B3 C2 Y2 (Cmmm), structure optimized with r2SCAN, axes chosen so that b > c > a; r2SCAN; ballistic conductance per unit area across the (111) plane 0.499 ×10¹⁵ S/m²
MnP-type WP (Pnma), r2SCAN structure, axes b < a < c; r2SCAN with spin–orbit coupling; ballistic conductance per unit area across the (001) plane 0.305 ×10¹⁵ S/m²; ballistic conductance per unit area across the (100) plane 0.496 ×10¹⁵ S/m²; ballistic conductance per unit area across the (010) plane 0.434 ×10¹⁵ S/m²; ballistic conductance per unit area across the (110) plane 0.457 ×10¹⁵ S/m²; ballistic conductance per unit area across the (101) plane 0.428 ×10¹⁵ S/m²; ballistic conductance per unit area across the (011) plane 0.422 ×10¹⁵ S/m²
strontium palladium arsenide SrPd$_2$As$_2$ (I4/mmm), structure optimized with r2SCAN; PBEsol; ballistic conductance per unit area across the (001) plane 0.612 ×10¹⁵ S/m²; ballistic conductance per unit area across the (100) plane 0.452 ×10¹⁵ S/m²; ballistic conductance per unit area across the (110) plane 0.450 ×10¹⁵ S/m²; ballistic conductance per unit area across the (101) plane 0.474 ×10¹⁵ S/m²; ballistic conductance per unit area across the (111) plane 0.465 ×10¹⁵ S/m²
intermetallic RbAu$_4$In$_2$ (I4/mcm), structure optimized with r2SCAN; r2SCAN; ballistic conductance per unit area across the (001) plane 0.530 ×10¹⁵ S/m²; ballistic conductance per unit area across the (100) plane 0.298 ×10¹⁵ S/m²; ballistic conductance per unit area across the (110) plane 0.288 ×10¹⁵ S/m²; ballistic conductance per unit area across the (101) plane 0.439 ×10¹⁵ S/m²; ballistic conductance per unit area across the (111) plane 0.404 ×10¹⁵ S/m²
platinum germanide PtGe$_2$ (Pnnm), at the r2SCAN equilibrium geometry, lattice constants ordered c < a < b; r2SCAN; ballistic conductance per unit area across the (111) plane 0.431 ×10¹⁵ S/m²
Ni3Sn2 (Pnma), r2SCAN structure, axes b < a < c; HSE06; ballistic conductance per unit area across the (111) plane 0.532 ×10¹⁵ S/m²
niobium platinum germanide NbPtGe (Pnma), r²SCAN meta-GGA geometry, axes labelled c, a, b from longest to shortest; LAK; ballistic conductance per unit area across the (001) plane 0.394 ×10¹⁵ S/m²; ballistic conductance per unit area across the (100) plane 0.360 ×10¹⁵ S/m²; ballistic conductance per unit area across the (010) plane 0.362 ×10¹⁵ S/m²; ballistic conductance per unit area across the (110) plane 0.354 ×10¹⁵ S/m²; ballistic conductance per unit area across the (101) plane 0.375 ×10¹⁵ S/m²; ballistic conductance per unit area across the (011) plane 0.359 ×10¹⁵ S/m²
lanthanum copper germanide La$_2$CuGe$_6$ (Amm2), r²SCAN meta-GGA geometry, axes labelled c, a, b from longest to shortest; HSE06; ballistic conductance per unit area across the (001) plane 0.180 ×10¹⁵ S/m²; ballistic conductance per unit area across the (100) plane 0.318 ×10¹⁵ S/m²; ballistic conductance per unit area across the (010) plane 0.343 ×10¹⁵ S/m²; ballistic conductance per unit area across the (110) plane 0.311 ×10¹⁵ S/m²; ballistic conductance per unit area across the (101) plane 0.315 ×10¹⁵ S/m²; ballistic conductance per unit area across the (011) plane 0.340 ×10¹⁵ S/m²
lanthanum iodide LaI$_2$ (I4/mmm), structure optimized with r2SCAN; HSE06 (remark: without dispersion, so weakly bound layers or chains may lie too far apart); ballistic conductance per unit area across the (001) plane 0.0295 ×10¹⁵ S/m²; ballistic conductance per unit area across the (100) plane 0.211 ×10¹⁵ S/m²; ballistic conductance per unit area across the (110) plane 0.239 ×10¹⁵ S/m²; ballistic conductance per unit area across the (101) plane 0.204 ×10¹⁵ S/m²; ballistic conductance per unit area across the (111) plane 0.235 ×10¹⁵ S/m²
D022 Al$_3$Ti, structure optimized with r2SCAN; PBEsol; ballistic conductance per unit area across the (001) plane 0.498 ×10¹⁵ S/m²; ballistic conductance per unit area across the (100) plane 0.548 ×10¹⁵ S/m²; ballistic conductance per unit area across the (110) plane 0.489 ×10¹⁵ S/m²; ballistic conductance per unit area across the (101) plane 0.543 ×10¹⁵ S/m²; ballistic conductance per unit area across the (111) plane 0.500 ×10¹⁵ S/m²
intermetallic La$_3$HfBi$_5$ (P6$_3$/mcm), structure optimized with r2SCAN; HSE06 (remark: without dispersion, so weakly bound layers or chains may lie too far apart); ballistic conductance per unit area across the (0001) plane 0.264 ×10¹⁵ S/m²; ballistic conductance per unit area across the (10$\bar{1}$0) plane 0.105 ×10¹⁵ S/m²; ballistic conductance per unit area across the (11$\bar{2}$0) plane 0.107 ×10¹⁵ S/m²; ballistic conductance per unit area across the (10$\bar{1}$1) plane 0.233 ×10¹⁵ S/m²
L12 YPd$_3$ (Pm$\bar{3}$m), structure optimized with r2SCAN; HSE06; ballistic conductance per unit area across the (001) plane 0.414 ×10¹⁵ S/m²; ballistic conductance per unit area across the (110) plane 0.446 ×10¹⁵ S/m²; ballistic conductance per unit area across the (111) plane 0.474 ×10¹⁵ S/m²
NaHg (Cmcm), r2SCAN structure, axes c < a < b; LAK; ballistic conductance per unit area across the (111) plane 0.467 ×10¹⁵ S/m²
intermetallic Li$_2$IrIn (F$\bar{4}$3m); TASK (remark: not checked against measurements); ballistic conductance per unit area across the (001) plane 0.647 ×10¹⁵ S/m²; ballistic conductance per unit area across the (110) plane 0.624 ×10¹⁵ S/m²; ballistic conductance per unit area across the (111) plane 0.621 ×10¹⁵ S/m²; ballistic conductance per area, mean over all planes 0.633 ×10¹⁵ S/m²
intermetallic ZrCuGa (P6$_3$/mmc); r2SCAN (remark: not checked against measurements; the lattice has imaginary phonons at 295 K in one or more functionals); ballistic conductance per unit area across the (0001) plane 0.715 ×10¹⁵ S/m²; ballistic conductance per unit area across the (10$\bar{1}$0) plane 0.623 ×10¹⁵ S/m²; ballistic conductance per unit area across the (11$\bar{2}$0) plane 0.641 ×10¹⁵ S/m²; ballistic conductance per unit area across the (10$\bar{1}$1) plane 0.699 ×10¹⁵ S/m²; ballistic conductance per area, mean over all planes 0.700 ×10¹⁵ S/m²
rhodium indium sulfide Rh$_3$In$_2$S$_2$ (R$\bar{3}$m), structure optimized with r2SCAN; r2SCAN; ballistic conductance per unit area across the (0001) plane 0.355 ×10¹⁵ S/m²; ballistic conductance per unit area across the (10$\bar{1}$0) plane 0.359 ×10¹⁵ S/m²; ballistic conductance per unit area across the (11$\bar{2}$0) plane 0.358 ×10¹⁵ S/m²; ballistic conductance per unit area across the (10$\bar{1}$1) plane 0.376 ×10¹⁵ S/m²